With HSE06, we obtain for Hg3Sb2F12 [P-1] a computed band gap of 3.00 eV.